| crystal | system | theory | remark | result |
|---|---|---|---|---|
| (10-14) facet of NiCl<sub>2</sub> | ligand transfer Cl* + Al(CH3)3 → CH3* + AlCl(CH3)2, which hands CH3 to a top Ni atom (originally bonded to 5 Cl), surface unit cell of 1.44 nm² | r2SCAN+rVV10 | not checked against measurements; its electronic state is in doubt; the product has a lower form | reaction energy ΔE = E(separated products) − E(separated reactants) 1.05 eV |
| reaction AlCpI* → Al(Cp)* + I* on Al/Sc-terminated Al3Sc(111) | - | RPBE//rev-vdW-DF2 | this method puts whole depositions too far uphill | reaction energy with each species adsorbed separately -0.42 eV |
| reaction Ru(dmbd)(CO)3* → Ru(CH3C(CH)C(CH2)CH3)(CO)3* + H* on Ru(10-11) | dmbd: 2,3-dimethylbutadiene | RPBE//rev-vdW-DF2 | this method puts whole depositions too far uphill | reaction energy with each species adsorbed separately -0.52 eV |
| amorphous SiO<sub>2</sub> surface with an OH density of 4.1 nm⁻² | reaction O-H* + Ru(tmm)(CO)3 → O-Ru(CO)3(tmm·H)* (Ru(tmm)(CO)3 = tricarbonyl(trimethylenemethane)ruthenium) at a full inhibitor layer of tris(dimethylamino)(methyl)silane (bound by SiMe(NMe2)3 + H* → SiC5H15N2* + C2H7N; 1.4 per nm²), 1.45 nm² surface unit cell | HSE06-D3(BJ)//r2SCAN+rVV10 | not checked against measurements; one patch of a glass that a learned potential made; the slab has a lower form | reaction energy from the separated reactants to the adsorbed products -0.12 eV |
| β-Si<sub>3</sub>N<sub>4</sub>(0001) surface terminated with 6.0 OH nm⁻² and 6.0 NH nm⁻² | reaction C3H9OSi* + H* → C3H10OSi at a full inhibitor layer of (dimethylamino)trimethylsilane (bound by SiMe3(NMe2) + H* → SiC3H9* + C2H7N; 2.0 per nm²), 1.50 nm² surface unit cell | optB88-vdW//r2SCAN+rVV10 | r2SCAN+rVV10 missed its lab check on layers' densities and losses; the product isn't quite the equation's; the slab has a lower form | ΔE<sub>r</sub> (gaseous product desorbed) 4.30 eV |
| clean Mo(110) | reaction [C6H6N]* + MoOCl4 → Cl* + [C6H6N]MoOCl3* at a full inhibitor layer of aniline (bound by aniline → C6H6N* + ½ H2; 2.6 per nm²), 1.54 nm² surface unit cell | optB88-vdW//r2SCAN+rVV10 | not checked against measurements | reaction energy from the separated reactants to the adsorbed products -1.70 eV |
| the reaction NH2* → NH* + H* on Ni-terminated δ-Ni2Si(100) (axes b < a < c) | - | RPBE//rev-vdW-DF2 | not checked against measurements | reaction energy with each species adsorbed separately 0.65 eV |
| the reaction AlH2(iPr-amd)* → AlH2* + iPr-amd* on Al/Co-terminated CoAl(110) | iPr-amd: N,N'-diisopropylacetamidinate | r2SCAN+rVV10//rev-vdW-DF2 | this method puts whole depositions too far uphill; the slab's lower magnetic state isn't used | reaction energy with each species adsorbed separately 1.18 eV |
| Si0.5Ge0.5(100)-(2×1), with one H on each dimer atom | reaction Ge-H* + SiH2Cl2 → Ge-Cl* + SiH3Cl, 1.22 nm² cell | r2SCAN+rVV10 | not checked against measurements; one random arrangement of the alloy | reaction energy from the separated reactants to the adsorbed products -0.08 eV; net reaction energy with reactants and products at infinite separation 0.18 eV; desorption energy of the gaseous by-product 0.25 eV |
| step in which adsorbed MoO<sub>2</sub>Cl<sub>2</sub> and adsorbed SiCl<sub>3</sub> react to give adsorbed MoO<sub>2</sub>Cl and adsorbed SiCl<sub>4</sub> on Si-terminated tetragonal MoSi<sub>2</sub>(112) | - | RPBE//rev-vdW-DF2 | this method puts whole depositions too far uphill; the surface itself rearranges | reaction energy with each species adsorbed separately 0.01 eV |
| the reaction RhO(CH2CHCHCH2)* → Rh(CH2CHCHCH2)* + O* on Rh(211) | - | RPBE//rev-vdW-DF2 | this method puts whole depositions too far uphill | reaction energy with each species adsorbed separately -0.48 eV |
| step in which adsorbed NbBr<sub>5</sub> and adsorbed SiI<sub>3</sub> react to give adsorbed NbBr<sub>4</sub> and adsorbed SiBrI<sub>3</sub> on Si-terminated NbSi<sub>2</sub>(10-12) | - | rev-vdW-DF2 | this method puts whole depositions too far uphill | reaction energy with each species adsorbed separately 0.57 eV |
| hydroxylated monoclinic HfO<sub>2</sub>(-111) surface with terminal and bridging OH densities of 2.3 and 2.3 nm⁻², respectively | reaction O-H* + O-Hf(NMe2)3* → (O)2Hf(NMe2)2* + HNMe2 (later ligand exchange; following O-H* + Hf(NMe2)4 → O-Hf(NMe2)3* + HNMe2; the grafted Hf is bonded to two O of the surface), surface cell area 1.31 nm² | ωB97M-V//r2SCAN+rVV10 | not checked against measurements | net reaction energy to the desorbed, separated products 1.97 eV; ΔE<sub>r</sub> at the best site identified, products at infinite separation 1.21 eV; ΔE<sub>r</sub> to the adsorbed product state, prior to desorption 0.71 eV; desorption energy of the gaseous product 1.26 eV |
| Si(110), with one H on each top Si atom | etch step (*Si)SiH3 + H(g) → *Si• + SiH4(g) (H• breaking the last Si-Si back bond; once the site has reacted with 2 H2), 1.25 nm² cell | r2SCAN+rVV10 | not checked against measurements; may include the relief of strain in an etched pit | reaction energy ΔE<sub>r</sub> (free reactants → free products) -1.99 eV; ΔE (separated reactants → adsorbed products) -2.22 eV; desorption energy of the gas-phase product 0.23 eV |
| the reaction CHC* + O* → C2* + OH* on Cu(111) | - | RPBE//rev-vdW-DF2 | not checked against measurements | reaction energy with each species adsorbed separately 0.05 eV |
| F atom transfer from adsorbed SiFN(CH<sub>3</sub>)<sub>2</sub> to the Si-terminated Mo<sub>3</sub>Si(110) surface, leaving SiN(CH<sub>3</sub>)<sub>2</sub>* | - | r2SCAN+rVV10//rev-vdW-DF2 | not checked against measurements | reaction energy with each species adsorbed separately 0.46 eV |
| bare TiN(100) | reaction Hthd → C11H19O2* + H* (by C-H scission, with the H going to the surface's N; Hthd = 2,2,6,6-tetramethyl-3,5-heptanedione (enol)), 1.78 nm² cell | RPBE//r2SCAN+rVV10 | not checked against measurements | reaction energy from the separated reactants to the adsorbed products 2.26 eV |
| bare W(110) | reaction Hf(OtBu)4 → Hf(OtBu)3* + OtBu* (Hf(OtBu)4 = tetrakis(tert-butoxo)hafnium) at a full inhibitor layer of ethanol (bound by EtOH → C2H5O* + ½ H2; 6.7 per nm²), less one molecule per cell,, 1.48 nm² cell | r2SCAN+rVV10 | not checked against measurements; a product has no bond to the surface, and might desorb; includes a rearrangement of the surface; the inhibitors move aside, over an unknown barrier; the reference layer relaxed to a lower form | reaction energy from the separated reactants to the adsorbed products 0.90 eV |
| surface reaction SiCl<sub>3</sub>* → SiCl<sub>2</sub>* + Cl* on the Si-terminated IrSi(011) surface (axes b < a < c) | - | rev-vdW-DF2 | not checked against measurements | reaction energy with each species adsorbed separately -0.67 eV |
| elementary step SiF<sub>2</sub>* + * → SiF* + F* on Ir(211) | - | optB88-vdW//rev-vdW-DF2 | not checked against measurements | reaction energy with each species adsorbed separately 0.21 eV |
| H atom transfer from adsorbed CH<sub>3</sub>NH to the Si-terminated Mo<sub>5</sub>Si<sub>3</sub>(110) surface, leaving CH<sub>3</sub>N* | - | rev-vdW-DF2 | not checked against measurements | reaction energy with each species adsorbed separately -0.35 eV |
| the reaction RuO3(OH)* + H* → RuO3* + H2O* on Al-terminated RuAl(100) | - | rev-vdW-DF2 | this method puts whole depositions too far uphill | reaction energy with each species adsorbed separately 0.98 eV |
| elementary step Al(CH<sub>3</sub>CH(CH<sub>2</sub>)CH<sub>3</sub>)F* → F* + Al(CH<sub>3</sub>CH(CH<sub>2</sub>)CH<sub>3</sub>)* on the Al/Ir termination of IrAl(110) | - | optB88-vdW//rev-vdW-DF2 | this method puts whole depositions too far uphill | reaction energy with each species adsorbed separately 0.83 eV |
| TiSi<sub>2</sub>(131) surface step NH<sub>2</sub>(ad) → NH(ad) + H(ad) (Strukturbericht C54, Si/Ti-terminated, cell edges a < b < c) | - | optB88-vdW//rev-vdW-DF2 | not checked against measurements | reaction energy with each species adsorbed separately -0.40 eV |